Calculations on MgCu2F8 (I422, tetragonal) with B3PW91 yield a calculated E_g^dir of 3.670 eV and a median energy of optical excitations of 6.838 eV.
Calculations on HfSSe (P6_3mc, hexagonal) (under uniaxial strain of +1.5% in the [1-100] direction) with GW (G0W0 from r2SCAN) yield a calculated E_g^dir of 2.559 eV.
With PBEsol+D3, we obtain for Sb2STe2 (P2/m, monoclinic) (under uniaxial strain of -2% in the [010] direction) a calculated E_g^dir of 0.316 eV.
With HSE06, we obtain for Zn6S5Se (R3m, rhombohedral) a calculated E_g^dir of 2.770 eV.
Calculations on La3SeO3 (R-3, rhombohedral) with HSE06 yield a calculated E_g^dir of 0.966 eV.
With HSE06+D3(BJ), we obtain for Te (C2/c, monoclinic) a calculated E_g^dir of 0.650 eV. In experiments on Te (hexagonal, P3121), the band gap is 0.32 eV (electrical conductivity).
With MS-B86bl, we obtain for NaInO2 (R-3m, rhombohedral) a calculated E_g^dir of 2.316 eV. Experimentally, NaInO2 (R-3m) has a band gap of 3.9 eV (powder).
Calculations on MgGa2O4 (Pnma, orthorhombic) with M05 yield a calculated E_g^dir of 5.838 eV.